Calculated properties

Task: estimate the rev-vdW-DF2//r2SCAN+rVV10 result for the reaction Ga* + F* + Ga(NMe2)3(g) → Ga(NMe2)* + GaF(NMe2)2(g) at a top Ga atom (originally bonded to 3 F and 2 O) on fluorinated β-Ga$_2$O$_3$(010) with 11.6×10¹⁴ F/cm² (simulation cell with a 1.37 nm² cross-section parallel to the surface) (remark: not checked against measurements; the surface is metastable, as it has a lower form).
Answer: ligand uptake energy (negative = exothermic) -1.26 eV